First-principles data

bilayer of WSSe (S-W-Se from the bottom) over WSSe (Se-W-S from the bottom) along the sliding path from AbA BcB to AbA CaC, under a vertical pressure of 1 GPa, sites lettered from the bottom, anions in capitals / r²SCAN+rVV10 (remark: not checked against measurements) / lattice constant (fixed at the lone layer's) 3.237 Å / magnitude of the electrostatic potential step across a lone WSSe layer on this lattice 0.716 V / change in the electrostatic potential step (vacuum above minus below) 161.1 mV / switchable 2D polarization (half the magnitude of the change in the vertical dipole per area) 0.713 pC/m / sliding barrier 21.07 meV per unit cell / sliding barrier per area 2.323 meV/Å²